DFT results

Q: What does transition-state theory on r2SCAN+rVV10 give for the reaction O-H* + AlMe3 → O-AlMe2* + CH4 (first ligand exchange) on β-Si<sub>3</sub>N<sub>4</sub>(0001) with respective OH and NH surface densities of 6.0 and 6.0 nm⁻² (1.50 nm² supercell) (remark: this method missed its lab check on barriers)?
A: The log10 of the barrier-crossing rate in s⁻¹ per vacant site from the gas phase at 400 °C and 1 Torr is 4.4, the log10(k/s⁻¹) from the adsorbed state at 100 °C is 5.2, the log10(k/s⁻¹) from the adsorbed state at 200 °C is 6.8, the log10(k/s⁻¹) from the adsorbed state at 300 °C is 7.9 and the log10(k/s⁻¹) from the adsorbed state at 400 °C is 8.6.

Q: What does ωB97M-V/C-PCM//B3LYP-D4 with no outer waters and a literature proton hydration energy give for the [Cu(C<sub>4</sub>H<sub>5</sub>NO<sub>4</sub>)(H<sub>2</sub>O)<sub>2</sub>]/[Cu(C<sub>4</sub>H<sub>5</sub>NO<sub>4</sub>)(H<sub>2</sub>O)]⁻ + H<sub>2</sub>O couple in water (ligand, in any protonation state: L-aspartate) (remark: the same calculation in ωB97M-V/SMD missed its lab check)?
A: The E°_red (vs. SHE) is 0.10 V.